Computed values

Within r²SCAN, As1 Cu3 Se4 in #121 ([110], [001] shear strain component = +1.5%) is found to have a lowest q = 0 optical phonon frequency ν_opt (minus sign if imaginary) of 62.11 1/cm.